Calculated properties

[r²SCAN] bcc Fe [Im-3m]: isotropic modulus of elasticity E = 178 GPa, ν_iso = 0.334, elastic stiffness constant C12 = 156 GPa, elastic stiffness constant C13 = 156 GPa, elastic stiffness constant C44 = 102 GPa, elastic stiffness constant C66 = 102 GPa [measured: Young's modulus = 211 GPa (ferrite (bcc), 293 K, dynamic technique), Poisson's ratio = 0.29 (Armco iron), C12 = 141 GPa (α, single crystal), C44 = 116 GPa (α (ferrite), single crystal)]
[PBEsol] CdI2-type ZrSe2: lattice parameter along the a axis = 3.733 angstrom, cell length c = 6.136 angstrom [measured: a = 3.76, c = 6.15 Å (C6 (CdI2 type), 298 K, Zr-rich, Zr excess 0.05 to 0.08)]
[rev-vdW-DF2] SbSeI [Pnma]: calculated lowest direct bandgap = 1.31 eV
[BEEF-vdW] zinc-blende InSb [F-43m]: K_0 = 34 GPa [measured: bulk modulus = 46.5 GPa (zincblende, ultrasonic)]